First-principles data

According to HSE06, the (Sr_Zr + Hᵢ) complex in monoclinic ZrO₂ (remark: the host may rearrange around Sr_Zr–H_i(+1)) has a metastable ε(+1/0) − E_v of 1.28 eV and a metastable E_c − ε(+1/0) of 3.92 eV.

At the HSE06 level, the Ca_Hf defect in monoclinic HfO₂ shows a metastable ε(-1/-2) − E_v of 0.89 eV and a metastable E_c − ε(-1/-2) of 4.80 eV.

At the HSE06 level, interstitial H in zinc-blende SiGe in F-43m (an ordered alloy) shows a metastable ε(+1/0) − E_v of 0.80 eV, a metastable E_c − ε(+1/0) of 0.30 eV, a metastable ε(0/-1) − E_v of 0.19 eV and a metastable E_c − ε(0/-1) of 0.91 eV.

At the HSE06 level, the (Sr_La + V_La) complex in A-type La₂O₃ (remark: the host may rearrange around Sr_La–v_La(-2)) shows a metastable ε(-1/-2) − E_v of 1.21 eV, a metastable E_c − ε(-1/-2) of 4.10 eV, a metastable ε(-2/-3) − E_v of 2.30 eV and a metastable E_c − ε(-2/-3) of 3.01 eV.